First-principles data

According to HSE06@PBE, orthorhombic PbCd2S3 [Imm2] has a calculated smallest direct gap of 2.545 eV.